formula	system	functional	remark	principal ⁷³Ge hyperfine value (smallest in size) [MHz]	principal ⁷³Ge hyperfine value (middle in size) [MHz]	principal ⁷³Ge hyperfine value (largest in size) [MHz]
Ge	substitutional silver atom (AgGe), at the measured lattice, charge -2, spin 1/2, about Cs symmetry, nucleus: Ge with 3 Ge at 2.43 to 2.45 Å and 1 Ag at 2.48 Å, with the most spin	HSE06	probably depends on the cell's size; sensitive to the k-mesh; the isotropic part lacks core polarization	-76.4	-76.9	-114
rutile GeO₂	chromium at the germanium position (CrGe), charge -1, spin 3/2, about D2h symmetry, nucleus: Ge with 6 O at 1.84 to 1.92 Å, 2.86 Å from the atom with the most spin, mean of 2 alike	HSE06	the isotropic part lacks core polarization	-6.38	-6.40	-6.90